Simulation summary

[r2SCAN+D3(BJ)] orthorhombic MgCd2O3 (1 0 0) surface in #36, 5.3 Å film: E_vac − E_VBM = 5.70 eV
[HSE06] monoclinic ZrSnS4 (1 0 0) surface in #4, 18.7 Å film: E_vac − E_VBM = 7.10 eV
[HSE06] LaOBr, (101) film, about 14 Å thick, with Bi for the outermost La: E_vac − E_VBM = 6.21 eV
[TM] monoclinic ordered In2S1.5Se1.5 (1 0 0) surface in #5, 9.8 Å film: E_vac − E_VBM = 5.86 eV
[HSE06] monoclinic Cs2NaVO4 (0 1 0) surface in #11, 15.3 Å film: E_vac − E_VBM = 6.01 eV
[PBEsol] SnSiGe2 in P-3m1, (10-10) surface, 3.6 Å film, hydrogen-capped: E_vac − E_VBM = 4.76 eV
[HISS+SOC] BaO, (10-10) film, about 8 Å thick, with Ca for the outermost Ba: E_vac − E_VBM = 4.85 eV
[r2SCAN+D3(BJ)] rhombohedral SiP in #166, 2D slab, 3 layers: E_vac − E_VBM = 5.31 eV
[TASK] rhombohedral MgPb3SnS5 (11-20) surface in #160, 8.1 Å film (remark: doubtful: the cells may differ in a second way, such as a distortion that only some of them made, so their differences needn't come from the stated change): E_vac − E_VBM = 4.68 eV
[HSEsol] SrSn2Se3 in P-3m1, (10-10) surface, 11.1 Å film: E_vac − E_VBM = 5.17 eV
[HSE06+D3(BJ)] monoclinic HfTeSe4 in #10, 2D slab, 2 layers: E_vac − E_VBM = 5.89 eV
[MGGAC] monoclinic Hf2ZrS4Se2 in #5, 2D slab, 1 layer: E_vac − E_VBM = 6.85 eV
[PBEsol+D3] trigonal AgAlSe2 (11-20) surface in #156, 7.4 Å film: E_vac − E_VBM = 5.78 eV
[HISS] orthorhombic In2VO5 (0 1 0) surface in #63, 10.7 Å film: E_vac − E_VBM = 5.62 eV
[PBEsol] trigonal NaTl2CrCl6 (10-10) surface in #164, 17.9 Å film: E_vac − E_VBM = 5.74 eV
[PBEsol] tetragonal ZnO (1 1 0) surface in #87, 5.8 Å film: E_vac − E_VBM = 5.88 eV; vs experiment: ZnO (P63mc): ionisation energy = 7.82 eV (photothreshold)